Simulation summary

amorphous InGaZnO4, Ga atom (bonded to 4 O; 2.47 Å from the defect) at an O vacancy holding two H (charge +2; as one H on metal and a hydroxyl; the missing O was bonded to 1 In, 1 Ga and 1 Zn; nearest metals Zn at 1.9 Å, Ga at 2.0 Å, In at 2.5 Å, Ga at 2.7 Å and Ga at 3.1 Å) by HSE06 on r²SCAN geometries (remark: such values missed their lab check; a learned potential made the glass) → C_Q(⁷¹Ga) -13.0 MHz
gaseous HfI⁺, singlet, cation of: hafnium monoiodide by ωB97X-D3(BJ) → Hf–I interatomic distance 2.523 Å